DFT results

| Compound | Symmetry | System | Method | Typical d<sub>NN</sub>(V–V) [Å] | Typical interatomic distance from vanadium to the closest silicon atom [Å] | Typical d<sub>NN</sub>(Si–Si) [Å] |
|---|---|---|---|---|---|---|
| vanadium disilicide (VSi<sub>2</sub>) | P6<sub>2</sub>22, no. 180 | random distribution of silicon vacancies, 3.2 per 100 lattice sites, or 5% of the Si sites, begun with parallel moments | PBEsol | 3.04 | 2.46 | 2.46 |